Computed values

ordered Si₀.₅Ge₀.₁₂₅Sn₀.₃₇₅ (Cm, no. 8) by MACE-MPA-0 (machine-learned potential) => heat of formation 0.13 eV atom⁻¹
Cr₉LaGe₄ (I4/mcm, no. 140) by PBE => heat of formation -0.06 eV atom⁻¹